DFT results

PbSn (R-3m), +1.5% biaxial strain in the (10-10) plane
functional: LDA
remark: doubtful
strain energy: -0.176 meV per atom

pyrochlore cadmium pyroantimonate, on the lattice of Cd2Os2O7
functional: PBEsol
nearest-neighbor distance averaged over all atoms: 2.024 Å
mean bond length between the Sb site and its 6 nearest neighbours: 1.958 Å

WMoS3Te (P3m1)
functional: LDA
m$_h$* (harmonic average over directions): 0.876 m0

tetragonal ReMoO$_6$ (P4/mmm, no. 123), +2% biaxial strain in the (001) plane
functional: LDA
average volume per atom: 13.6 A^3/atom